Calculated properties

We ran HSE06 on the (100) surface of Cd5OS4 [I-4m2] (4.1 Å film) (remark: doubtful: the cells may differ in a second way, such as a distortion that only some of them made, so their differences needn't come from the stated change) and found that its height difference between the highest and lowest nuclei in the film is 7.188 Å.

We ran r²SCAN on the (100) Hf4Rh3Zn surface [I4/mmm, #139] (11.6 Å film) (remark: doubtful: the cells may differ in a second way, such as a distortion that only some of them made, so their differences needn't come from the stated change) and found that its height difference between the highest and lowest nuclei in the film is 10.16 Å.